Task: estimate the r²SCAN on HSE06 geometries result for C on O's site next to Ge on Zr's site in monoclinic ZrO2 (P21/c) (charge +1, spin 1/2, on the O site with 4 Zr at a mean 2.21 Å, about C1 symmetry, nucleus: O with 1 C at 1.41 Å and 3 Zr at 2.15 to 2.43 Å, 1.41 Å from the atom with the most spin) (remark: this charge is never the stable one).
Answer: ¹⁷O quadrupole coupling constant -7.30 MHz and local spin population from Voronoi analysis 0.123 electrons